Nb6MoPt (space group Pm-3)
functional: r2SCAN meta-GGA
electronic DOS at the Fermi energy: 1.00 per eV per atom

Rh5Ga4Sn (space group P4/mmm, #123)
functional: r2SCAN meta-GGA
electronic DOS at the Fermi energy: 0.30 per eV per atom

Eu2CuS3 (space group Pnma, #62)
functional: r2SCAN meta-GGA
electronic DOS at the Fermi energy: 1.13 per eV per atom

CaY5In4 (space group P4/mmm, #123)
functional: r2SCAN meta-GGA
electronic DOS at the Fermi energy: 0.52 per eV per atom

Ca2La3Ge3 (space group P63/mcm)
functional: r2SCAN meta-GGA
electronic DOS at the Fermi energy: 0.11 per eV per atom

Y2Pd5Au (space group Pbam, #55)
functional: r2SCAN meta-GGA
electronic DOS at the Fermi energy: 0.18 per eV per atom

Ti2Pd3Cu2 (space group C2/m, #12)
functional: r2SCAN meta-GGA
electronic DOS at the Fermi energy: 0.53 per eV per atom

RaAgAmSe3 (space group Cmcm, #63)
functional: r²SCAN+rVV10
electronic DOS at the Fermi energy: 0.53 per eV per atom

Ag5Au6Ga (space group Cmmm, #65)
functional: r2SCAN meta-GGA
electronic DOS at the Fermi energy: 0.30 per eV per atom

CoRhTeO6 (space group P-31c)
functional: r²SCAN+U
electronic DOS at the Fermi energy: 0.43 per eV per atom

BaCaPd4Sn2 (space group P-6m2, #187)
functional: r2SCAN meta-GGA
electronic DOS at the Fermi energy: 0.54 per eV per atom

Ag3Zn (space group P4/mmm, #123)
functional: r2SCAN meta-GGA
electronic DOS at the Fermi energy: 0.27 per eV per atom

Zr5Ru4Ag (space group P4/mmm, #123)
functional: r2SCAN meta-GGA
electronic DOS at the Fermi energy: 0.42 per eV per atom

LiPd3Ga (space group Cmcm, #63)
functional: r2SCAN meta-GGA
electronic DOS at the Fermi energy: 0.25 per eV per atom

Pd3Sn2Ge (space group P21/m, #11)
functional: r2SCAN meta-GGA
electronic DOS at the Fermi energy: 0.32 per eV per atom

HfRhIrPt (space group Pmmm)
functional: r2SCAN meta-GGA
electronic DOS at the Fermi energy: 0.47 per eV per atom

CaMg3Au4 (space group P4/mmm)
functional: r2SCAN meta-GGA
electronic DOS at the Fermi energy: 0.31 per eV per atom

La4Ga3Ge (space group Pmm2, #25)
functional: r2SCAN meta-GGA
electronic DOS at the Fermi energy: 0.62 per eV per atom

BaAuAl (space group P213)
functional: r2SCAN meta-GGA
electronic DOS at the Fermi energy: 0.22 per eV per atom

YbNiSi2 (space group Cmcm, #63)
functional: r2SCAN meta-GGA
electronic DOS at the Fermi energy: 0.59 per eV per atom

MgRu2P2 (space group I4/mmm)
functional: r2SCAN meta-GGA
electronic DOS at the Fermi energy: 0.38 per eV per atom

Y5Ni19 (space group R-3m, #166)
functional: r2SCAN meta-GGA
electronic DOS at the Fermi energy: 0.71 per eV per atom

VMo4Rh5 (space group Pmmm, #47)
functional: r2SCAN meta-GGA
electronic DOS at the Fermi energy: 0.61 per eV per atom

Ca8NiIn2 (space group C2/m)
functional: r2SCAN meta-GGA
electronic DOS at the Fermi energy: 0.65 per eV per atom